Calculated properties

r2SCAN ΔSCF on r2SCAN+rVV10 geometries predicts that a surface Ru atom (bonded to 9 Ru, and to N of the adsorbate; 0.1 Å above the adsorbate-free surface's top heavy atom) beside intact adsorbed tBuNH2 on adsorbate-free Ru (0001) facet (at a coverage of 0.99/nm²) (remark: its lab check passed, but had no case like this) has a BE(Ru 3d5/2) relative to the Fermi edge with single-line experimental calibration of 279.82 eV, a Ru 3d5/2 binding energy shift relative to the substrate peak of -0.18 eV, an initial-state Ru 3d5/2 chemical shift referenced to the substrate signal of -0.15 eV and a final-state component of the Ru 3d5/2 CLS (referenced to the substrate line) of -0.03 eV.
r2SCAN ΔSCF on r2SCAN+rVV10 geometries predicts that a C atom (in CH3O3S; bonded to 3 H and S) of reacted MeSO3H (split into CH3O3S (on Mo) and H (on O)) on Mo(110)-(2×1) with 0.5 ML of O in threefold hollow sites (at a coverage of 0.89/nm²) (remark: its lab check passed, but had no case like this; other products may be lower; the hole is probably overscreened in this small cell) has a BE(C 1s) relative to the Fermi edge with single-line experimental calibration of 286.20 eV.